Computed values

[rev-vdW-DF2//r2SCAN+rVV10] Si(111), with one H on each top Si atom, etch step (*Si)2SiI2 + I2(g) → (*Si)SiI3 + *SiI (I2 breaking the Si-Si back bond; once the site has reacted with 1 HI), 1.15 nm² cell (remark: r2SCAN+rVV10 missed its lab check on barriers; a lower path may exist; other bonds change too; the saddle covers only part of the step): reaction barrier measured from the adsorbed initial state = 1.86 eV, barrier height relative to the separated reactants = 1.22 eV, reverse barrier from an intermediate = 0.17 eV, ΔE‡_overall (maximum of Ej − Ei with state j after state i) = 1.86 eV
[RPBE//r2SCAN+rVV10] OH-terminated α-cristobalite SiO2(101), 4.9 single SiOH/nm², reaction O-H* + Co(acac)3 → O-Co(acac)2* + Hacac (first ligand exchange), 1.63 nm² cell (remark: r2SCAN+rVV10 missed its lab check on barriers; a structure isn't fully relaxed; its electronic state is in doubt; the saddle may be that of another motion): activation energy with respect to the adsorbed reactant = 1.31 eV, transition state energy with respect to the isolated reactants = 1.64 eV, reverse reaction barrier relative to the adsorbed product state = 0.58 eV